Mo2WNbS8 [P3m1, No. 156], +2% biaxial strain in the (0001) plane by GFN1-xTB (tight binding) → mean density of states in a window of roughly ±0.4 eV centred on E_F 0.246 states/eV per atom, strain energy 8.119 meV per atom, mean in-plane stress σ_∥ (positive = tensile) 3.565 GPa